Task: estimate the r²SCAN result for Al1 Au3 La1 in P6_3/mmc, hexagonal.
Answer: spectral width of the hyperbolic regime 0.00 eV and mean interband ε″ (800–2500 nm) 39

Task: estimate the r²SCAN result for Bi1 Ce2 N1 O1 in I-4m2, tetragonal.
Answer: atomic volume 21.3 Å3/atom

Q: What does r2SCAN+rVV10 shifted to the HSE06 gap give for Ba1 Cl1 Mo1 O4 in C2/m, monoclinic?
A: The long-wavelength refractive index is 1.86, the electronic dielectric constant is 3.46, the refractive index at 589 nm is 1.89, the optical anisotropy Δn in the long-wavelength limit is 0.172, the birefringence Δn at 589 nm is 0.185 and the Abbe number V_d is 35.

Task: estimate the r²SCAN result for CdNpTiO6 in P-31c.
Answer: net magnetization 0.11 μB/atom

Q: What does r2SCAN+rVV10 give for Br4 Cs1 In1 Sn1 in I4mm, tetragonal?
A: The size of the In NMR quadrupolar coupling C_Q is 246 MHz, the highest In NQR frequency is 41.0 MHz, the electric field gradient (EFG) V_zz at tin nuclei is -2.01 ×10²¹ V/m² and the quadrupole asymmetry parameter for tin is 0.00.

Q: What does r2SCAN shifted to the HSE06 gap give for Li2VHO2 in P-3m1?
A: The long-wavelength refractive index is 2.20, the electronic dielectric constant is 4.85, the refractive index at 589 nm is 2.43, the optical anisotropy Δn in the long-wavelength limit is 0.771, the birefringence Δn at 589 nm is 1.222 and the direct absorption edge (α = 1 μm⁻¹) is 2.98 eV.

Q: What does r²SCAN give for cubic perovskite barium ruthenium trioxide in Pm-3m, cubic?
A: The T_C is 403 K, the T_ord (mean field) is 681 K, the Θ_CW is 681 K and the total magnon bandwidth W_mag is 513 meV.
As measured, BaRuO3 (Pm-3m) has a Curie temperature of 60 K (cubic perovskite, synthesised at 18 GPa).

Task: estimate the r²SCAN result for Mg3MnNi2 in Fd-3m (remark: metallic, and in good metals electrons carry most of the heat).
Answer: B/G 1.53, longitudinal wave speed c_L 5.74 km/s, transverse sound velocity 3.39 km/s, average sound speed v_avg 3.76 km/s, Debye temperature T_D 447 K and κ_L,min 1.1 W/mK

Q: What does r²SCAN give for Hf1 Ni3 P2 in C2/m, monoclinic?
A: The density of states at the Fermi level is 0.45 per eV per atom.

Task: estimate the r2SCAN+rVV10 result for Cd3 Mg2 Se5 in I-4m2, tetragonal.
Answer: B/G 3.41, longitudinal wave speed c_L 3.93 km/s, transverse sound velocity 1.80 km/s, average sound speed v_avg 2.03 km/s, Debye temperature T_D 201 K and κ_L,min 0.46 W/mK

Task: estimate the r2SCAN+U shifted to the HSE06 gap result for Ba2CrF6 in Cmce.
Answer: direct absorption edge (α = 1 μm⁻¹) 4.18 eV, calculated absorption threshold measured from the band-gap energy 0.08 eV, direct absorption edge (α = 10 μm⁻¹) 4.24 eV, α_dir(589 nm) 0.00 per μm and photovoltaic efficiency limit of a 0.5 μm film from direct optical transitions 0.0 %

Q: What does r2SCAN+rVV10 give for C6H3Cl3O in P2_1/c, monoclinic?
A: The minimum H–O interatomic distance is 0.97 Å, the minimum C–H interatomic distance is 1.08 Å, the minimum C–O interatomic distance is 1.34 Å, the shortest C–C distance is 1.38 Å and the minimum C–Cl interatomic distance is 1.72 Å.